Calculated properties

NiVO4 (C2/m) by r2SCAN meta-GGA => volume 10.9 Å³ per atom
hexagonal CaBi2TiO6 (No. 187) by SevenNet-l3i5 (machine-learned potential) => lowest optical phonon at the zone centre (negative if imaginary) -175.8 cm⁻¹